{"compound": "tetragonal Be₂SrPAs", "space_group": "I4mm, #107", "system": "(100) facet, d_slab = 7.4 Å", "method": "TASK", "remark": "doubtful: the cells may differ in a second way, such as a distortion that only some of them made, so their differences needn't come from the stated change", "ionization potential (IP) [eV]": 4.43}
{"compound": "monoclinic ZnCd₃S₃Se", "space_group": "Cm, #8", "system": "(010) facet, d_slab = 6.1 Å", "method": "HISS", "E_vac − E_CBM [eV]": 3.51}
{"compound": "Cu4Al7NiO16", "space_group": "C2221", "system": "middle pair", "method": "DFT-r2SCAN", "remark": "doubtful: the cells may differ in a second way, such as a distortion that only some of them made, so their differences needn't come from the stated change", "pair binding energy (negative = bound) [eV]": 0.389}
{"compound": "tetragonal Al₄IrYSi₂", "space_group": "P4/mmm, #123", "system": "Ag dopant on an Ir site, 1 out of 4", "method": "DFT-r2SCAN", "substitution energy [eV]": 3.64}
{"compound": "InGa3AsSb3", "space_group": "R3m", "system": "(11-20) surface, 6.5 Å film", "method": "DFT-HSE06", "E_vac − E_CBM [eV]": 4.41}
{"compound": "hexagonal InZr₂N", "space_group": "P6₃/mmc, #194", "method": "DFT-HSE06", "density of states within about 0.4 eV of the Fermi energy [states/eV per atom]": 0.323}
{"compound": "tetragonal Al₅Rh₂Hf", "space_group": "I4/mmm, #139", "system": "(100) facet, d_slab = 6.1 Å", "method": "DFT-PBEsol", "specific surface energy [J m⁻²]": 2.04}
{"compound": "trigonal Ca₂BaBr₆", "space_group": "P3̄1m, #162", "system": "neutral Br-site vacancy, 27-atom supercell", "method": "r2SCAN+D3(BJ)-ATM", "M_tot per cell [Bohr magnetons]": 1, "maximum spin magnetic moment on a single atom [Bohr magnetons]": 0.072}
{"compound": "rhombohedral AgKF₆", "space_group": "R3̄m, #166", "system": "(112̄0) facet, d_slab = 3.8 Å", "method": "mBEEF", "ionization potential (IP) [eV]": 10.18}
{"compound": "GeBiTe3", "space_group": "P-1", "system": "As substituting for Ge, 1 in 6", "method": "DFT-PBEsol", "substitution energy [eV]": 0.12}
{"compound": "orthorhombic LiNaKRbTe₂", "space_group": "Pmm2, #25", "method": "DFT-HSE06", "ΔH_mix relative to K₂NaLiTe₂ (P4̄m2) and Rb₂NaLiTe₂ (P4̄m2) [meV atom⁻¹]": 3.039}
{"compound": "Y6Rh5Ga", "space_group": "Immm", "system": "(001) surface, 14.5 Å film", "method": "MACE-MPA-0 (machine-learned potential)", "specific surface energy [J m⁻²]": 1.07}
{"compound": "orthorhombic CoRb₂O₃", "space_group": "Cmce, #64", "system": "(001) facet, d_slab = 13.0 Å", "method": "DFT-r2SCAN", "remark": "not the ground state; doubtful: the cells may be in different spin or electronic states, so their differences needn't come from the stated change", "E_vac − E_CBM [eV]": 2.93}
{"compound": "Hf3S2SeTe3", "space_group": "R3", "system": "sheet, 2 layers", "method": "HSE06+D3(BJ)", "calculated bandgap [eV]": 0.41}
{"compound": "monoclinic Rb₂Cs₃I₅", "space_group": "C2/m, #12", "method": "DFT-HSE06", "a [Å]": 17.98, "cell length b [Å]": 5.422, "lattice constant c [Å]": 13.30, "crystal density [g/cm3]": 3.546, "mean distance to the closest neighbouring atom [Å]": 3.791, "β angle of the conventional unit cell [deg]": 119.5}
{"compound": "hexagonal Sn₂IrLa₆", "space_group": "P6̄2m, #189", "system": "(101̄0) facet, d_slab = 14.7 Å", "method": "HISS", "calculated bandgap [eV]": 0.00}
{"compound": "tetragonal ZrYAs", "space_group": "P4/nmm, #129", "method": "DFT-PBEsol", "ΔEf [eV per atom]": -1.07}
{"compound": "monoclinic Ga₂TiF₈", "space_group": "C2/m, #12", "method": "DFT-HSE06", "calculated bandgap [eV]": 3.45}
{"compound": "monoclinic Pd₄TiHf₂As₄", "space_group": "Pm, #6", "system": "Si dopant on an As site (next to 2 Hf, 4 Pd and 1 Ti), 1 out of 16", "method": "SCAN+rVV10", "substitution energy [eV]": 0.41}
{"compound": "orthorhombic Cu₂SiSe₃", "space_group": "Cmc2₁, #36", "method": "DFT-r2SCAN", "average volume per atom [Å3/atom]": 20.7}
{"compound": "tetragonal MoHfO₄", "space_group": "I4₁/amd, #141", "method": "PET-OMat-S (machine-learned potential)", "Hill shear modulus [GPa]": 135.7, "E_Hill [GPa]": 346.3, "elastic stiffness c11 [GPa]": 547.7, "elastic stiffness c12 [GPa]": 111.9, "elastic stiffness c13 [GPa]": 114.5, "elastic stiffness c33 [GPa]": 544.2}
{"compound": "CaLaZn", "space_group": "I4mm", "system": "(110) surface, 7.6 Å film", "method": "DFT-PBEsol", "work function Φ [eV]": 2.90}
{"compound": "cubic RuMoWV", "space_group": "F4̄3m, #216", "system": "neutral Mo on the W site, 32-atom supercell", "method": "DFT-r2SCAN", "average outward displacement of the defect's nearest neighbors [Å]": 0.020, "largest atomic shift in the host crystal [Å]": 0.048}
{"compound": "tetragonal Ir₃RuCa₂Si₄", "space_group": "P4̄m2, #115", "method": "DFT (LDA)", "density of states within about 0.4 eV of the Fermi energy [states/eV per atom]": 0.457}
{"compound": "orthorhombic Zr₃SiN", "space_group": "Cmcm, #63", "system": "(100) facet, d_slab = 6.9 Å", "method": "HSEsol", "work function Φ [eV]": 3.09}
{"compound": "Rb2NiH4", "space_group": "I4/mmm", "system": "(100) surface, 11.7 Å film", "method": "DFT-HSE06", "slab thickness between the outermost nuclei [Å]": 10.76, "minimum interatomic distance [Å]": 1.517}
{"compound": "antiferrodistortive TiSrO₃", "system": "La dopant on a Sr site, 1 out of 8", "method": "DFT-PBEsol", "a [Å]": 5.488, "lattice constant c [Å]": 7.820, "average distance from the impurity site to the 12 nearest atoms [Å]": 2.710, "volumetric strain based on volume per atom [%]": 0.161}
{"compound": "ZrNbTiGe2", "space_group": "Cmmm", "method": "WC", "remark": "doubtful: it includes the strain energy of another functional's geometry", "ΔEf [eV per atom]": -0.71}
{"compound": "monoclinic Pd₂WNbSi₂", "space_group": "P2₁/m, #11", "system": "(010) facet, d_slab = 3.7 Å", "method": "TM", "remark": "doubtful: it includes the strain energy of another functional's geometry", "specific surface energy [J m⁻²]": 2.48}
{"compound": "tetragonal Al₂InAs₂Sb", "space_group": "I4̄m2, #119", "system": "(100) facet, d_slab = 8.5 Å", "method": "DFT-HSE06", "ionization potential (IP) [eV]": 5.32}
{"compound": "Sr4HgPb2", "space_group": "R-3m", "system": "Ga substituting for Pb, 1 in 8", "method": "DFT-r2SCAN", "substitution energy [eV]": 1.40}
{"compound": "Cu3Mo2O9", "space_group": "P-1", "system": "W substituting for Mo (site 2 of 2), 1 in 4", "method": "PBE0", "calculated maximum bandgap in the neighbourhood of the Fermi energy [eV]": 4.001, "calculated highest occupied to lowest unoccupied eigenvalue gap [eV]": 4.001, "M_tot per cell [Bohr magnetons]": 5.996, "maximum spin magnetic moment on a single atom [Bohr magnetons]": 0.747}